DFT results

Br6LiPbPu (P-31c)
functional: r²SCAN+rVV10
formation energy per atom: -1.56 eV atom⁻¹

Mo4W5 (C2/m)
functional: r2SCAN
average partial charge on tungsten by Bader partitioning: -0.07 e
average partial charge on molybdenum by Bader partitioning: 0.09 e

H7O9P3Rb2 (P-1)
functional: r2SCAN
mean atomic volume: 13.7 Å³/atom

BaGa9Ni2 (P6/mmm)
functional: r2SCAN
R(450 nm): 68 %
R(550 nm): 69 %
R(633 nm): 67 %
R(650 nm): 68 %

BiGa3In2 (C2/m)
functional: r2SCAN
Ga–Ga nearest-neighbor distance: 2.50 Å
minimum In–Ga interatomic distance: 2.79 Å
minimum Ga–Bi interatomic distance: 3.05 Å

Au2PdY3 (P4/mmm)
functional: r2SCAN
resistivity–mean free path product along the worst axis: 13.2 ×10⁻¹⁶ Ω m²

AuCu3-type Pb3Pu
functional: r2SCAN
electric field gradient Vzz at Pb: 39.4 ×10²¹ V/m²
EFG asymmetry parameter η at the Pb site: 0.00

wurtzite BeS
functional: r2SCAN
mean Be Bader volume: 2.0 Å³
mean S Bader volume: 26.9 Å³